Simulation summary

| Crystal | Symmetry | Case | Functional | Surface energy [J/m2] |
|---|---|---|---|---|
| (001)-oriented rutile VO$_{2}$ surface | - | 4.3-Å-thick slab | MACE-MPA-0 (machine-learned potential) | 1.4 |
| (001)-oriented orthorhombic NbPSe surface | Immm | 18.6-Å-thick slab | SevenNet-0 (machine-learned potential) | 1.2 |